Computed values

Calculations on ZnInAsTe [R3m] with GGA-PBEsol (remark: doubtful: the gap is so narrow that the bands may be inverted) yield a hole effective mass (harmonic mean over directions) of 0.267 mₑ.
Calculations on monoclinic Al3As3In2P2 [No. 5] with TM yield a hole effective mass (harmonic mean over directions) of 0.256 mₑ.
Calculations on monoclinic Ga3La2N6Y [No. 5] with SOGGA yield a hole effective mass (harmonic mean over directions) of 1.542 mₑ and an alloy formation enthalpy from the P3121 parent compounds LaGaN2 and YGaN2 of 2.560 meV atom⁻¹.
With r2SCAN+D3(BJ)-ATM, we obtain for triclinic Ga2MgN8P2Zn3 [No. 1] a hole effective mass (harmonic mean over directions) of 1.060 mₑ, a maximum zone-centre vibrational frequency of the computational cell of 933.4 cm^-1 and an alloy formation enthalpy from the Pmn21 parent compounds Mg2GaPN4 and Zn2GaPN4 of -2.054 meV atom⁻¹.